Calculated properties

The point defect Mg_C in 4H-carborundum (4H polytype, quasi-cubic (k) C site, charge +2, 2 unpaired electrons, Mg relaxed off the site, no free-carrier scattering, 1e20 defects/cm³, 300 K, relaxation-time approximation) was studied in PBEsol (partly with r2SCAN force constants) + T-matrix and Boltzmann transport (remark: the same calculation in r2SCAN missed its lab check on dopants that give free carriers; the defect's scattering is probably a little low; leaves out scattering by the defect's spin or reorientation; may not be converged in the phonon mesh; from a small supercell, whose images affect the defect strongly), where its frequency below which phonons carry 50% of the heat equals 2.3 THz and its cutoff phonon mean free path for 50% accumulation of κ_lat equals 960 nm.